Computed values

Mg3ZrCu4 [R-3m] was studied in EAM (force field), where its bulk modulus B0 equals 86 GPa.

Lithium incorporated on the copper sublattice (LiCu) in MgCuO2 [Cmme] (1 out of 8) was studied in r2SCAN meta-GGA, where its unit-cell edge length a equals 5.989 Å, its lattice parameter b equals 8.248 Å, its c equals 3.000 Å, its average bond length at the dopant site (4 nearest neighbors) equals 2.086 Å and its per-atom volume change ΔV/V0 equals -1.173 %.

A neutral nitrogen-site vacancy (VN) (site 1 of 2) in YHf2N3 [Immm] (cell size N_atoms = 30) was studied in r2SCAN meta-GGA, where its mean outward relaxation of the nearest neighbours around the defect equals 0.049 Å and its maximum host-atom displacement equals 0.091 Å.

Within BEEF-vdW, the (110) face of Pd4Cu5 [I4/mmm] (11.3 Å thick layer) is found to have a workfunction of 5.0 eV.

Within HSE06 hybrid DFT, the (10-10) face of KBiS2 [P-3m1] (10.5 Å thick layer) is found to have an ionization potential (IP) of 5.4 eV.

ordered In0.125Ga0.625Al0.25N [P-4m2] was studied in r2SCAN meta-GGA, where its unit-cell edge length a equals 6.406 Å and its c equals 4.521 Å.

Within HISS, the (10-10) face of Sc3Pd2In3 [P-62m] (12.8 Å thick layer) is found to have a calculated energy band gap of 0.0 eV.

Within mTASK, Mg2Cd2S2TeSe [Pm] is found to have an electron effective mass m* of 0.28 m_0.

ordered HfIn0.5Al0.5 [P4/mmm] was studied in r2SCAN meta-GGA, where its V/N equals 20 Å^3/atom.

Within AM05, Mg4TeSe3 [Pm-3m] (remark: doubtful: it includes the strain energy of another functional's geometry) is found to have an E_mix (ref. MgSe and MgTe, both Fm-3m) of 42.29 meV/atom.

Within r2SCAN meta-GGA, the (110) surface of CoGaGe [F-43m] (5.9 Å film) is found to have a surface energy of 1.3 J/m².

Within GGA-PBEsol, tin incorporated on the aluminum sublattice (SnAl) (site 2 of 2) in ordered In0.6Al0.4Sb [R3m] (1 out of 8) is found to have a ΔE_sub of 0.7 eV.

Within GGA-PBEsol, a neutral yttrium-site vacancy (VY) in Y2GaSnGe [P21/m] (cell size N_atoms = 30) is found to have an electronic DOS in a window of about ±0.4 eV centered on the Fermi energy of 0.587 states/eV per atom.

A neutral indium-on-gold antisite defect (InAu) in Ba2AuInO4 [P4/mmm] (32-atom supercell, referenced to the pure elements) was studied in GGA-PBEsol, where its defect formation energy equals 0.7 eV.

The (100) face of ScNi2Al2 [P4/nmm] (5.7 Å thick layer) was studied in vdW-DF-cx, where its electronic DOS in a window of about ±0.2 eV centered on the Fermi energy equals 0.778 states/eV per atom.

Within r2SCAN meta-GGA, ordered Y4BiTe0.5S2.5 [Immm] is found to have a formation enthalpy of -1.8 eV atom⁻¹.

The (001) face of ZrP2O7 [Pnnm] (10.9 Å thick layer) was studied in HSE06 hybrid DFT, where its calculated minimum direct energy gap equals 4.463 eV.

Within GGA-PBEsol, ordered AgCl0.5Br0.5 [I-42d] is found to have a second-order elastic constant C44 of 5.33 GPa and a ν (Hill average) of 0.461.

Al6P2As3Sb [P3m1] was studied in r2SCAN meta-GGA, where its unit-cell edge length a equals 4.014 Å and its c equals 19.86 Å.

Zn [R-3m] was studied in r2SCAN meta-GGA (remark: doubtful: the k-mesh, or the interpolation on it, may be too coarse), where its unit-cell edge length a equals 2.680 Å and its c equals 20.55 Å.

A neutral sulfur-on-mercury antisite defect (SHg) (site 2 of 2) in Hg2SiS4 [I-4] (35-atom supercell, referenced to the pure elements) was studied in optB88-vdW (remark: doubtful: it includes the strain energy of another functional's geometry), where its defect formation energy equals 1.7 eV.

Within PET-OMat-S (machine-learned potential), Mo8C3P [P422] (remark: doubtful: the cell and its end members may not have kept one structure) is found to have an E_mix (ref. Mo2P and Mo2C, both I4/mcm) of 59.51 meV/atom.

A neutral Hg vacancy in HgPbO3 [R-3] (40-atom cell) was studied in DFT-LDA, where its calculated energy separation between the highest filled and lowest empty states equals 0.000 eV.

Within HSE06 hybrid DFT, Ca2SiTeSe3 [Amm2] (remark: doubtful: it includes the strain energy of another functional's geometry) is found to have an E_mix (ref. Ca2SiSe4 and Ca2SiTe4, both Cmmm) of -15.23 meV/atom.

The (100) surface of CaNiPN [P4/nmm] (5.4 Å film) was studied in HSE06 hybrid DFT, where its calculated energy band gap equals 0.0 eV.

Mg3HfZr2N6 [C2/m] was studied in HSE06 hybrid DFT, where its calculated energy band gap equals 2.1 eV.

The (010) surface of CsRbPdSe2 [Imm2] (11.4 Å film) was studied in r2SCAN meta-GGA, where its surface energy equals 0.4 J/m².

Within GGA-PBEsol, a (100) film of CuGa2AsTe2 (approximately 10 Å thick, indexed in the ordered unit cell, with Bi on the outermost As sites) is found to have an average nearest-neighbor distance ⟨dNN⟩ of 2.511 Å, a separation of the outermost nuclei along the surface normal of 9.247 Å and a nearest-neighbor distance between a substituted site and the rest of the film of 2.640 Å.

Within EAM (force field), the (100) face of Pd8Au [I4/mmm] (16.5 Å thick layer) is found to have a surface energy of 1.7 J/m².

Within SevenNet-l3i5+D3(BJ) (machine-learned potential), a neutral nitrogen-site vacancy (VN) (next to 2 In, 2 Sc and 2 Y) in YSc4In3N8 [C2/m] (32-atom supercell, referenced to the pure elements) is found to have a defect formation energy of 2.7 eV.

Within GGA-PBEsol, a (110) film of YPd2Sn (thickness t ≈ 7 Å) is found to have a workfunction of 3.7 eV.

A neutral strontium-site vacancy (VSr) in Na2SrO2 [P-3m1] (cell size N_atoms = 45) was studied in LAK, where its total magnetization of the cell equals 2 Bohr magnetons and its largest single-site spin moment (m_max) equals 0.232 Bohr magnetons.